Computed values

According to HSE06+D3(BJ), C12H6Te6 in C2/c has a mean atomic volume of 17 Å³ per atom.